DFT results

1. monoclinic CsIn₂I₃ (C2/c, monoclinic): r2SCAN+rVV10 E_hull 78 meV/atom, cohesive energy per atom 2.61 eV/atom, density 4.47 g/cc, formation energy per atom including spin-orbit coupling -0.856 eV/atom
2. tetragonal Sr₂RhN (P4/mmm, tetragonal): r2SCAN+rVV10 electron occupation of the 4d subshell per rhodium atom 8.1, band center ε_4d − E_F of occupied Rh states -2.75 eV, electron occupation of the 2p subshell per nitrogen atom 4.3, band center ε_2p − E_F of occupied N states -4.43 eV
3. orthorhombic Sc₃VO₇ (C222₁, orthorhombic): GW (G0W0 from r2SCAN) calculated E_g (direct) 3.21 eV, spectral weight of the quasiparticle peak at the VBM 0.73, QP weight at the CBM 0.71
4. orthorhombic ZnNiSiO₄ (Cmcm, orthorhombic): r2SCAN+U Weiss temperature -14 K